Computed values

| Compound | Space group | Method | Heat of formation [eV/atom] |
|---|---|---|---|
| MgZnO2 | Pna21 | r2SCAN | -2.25 |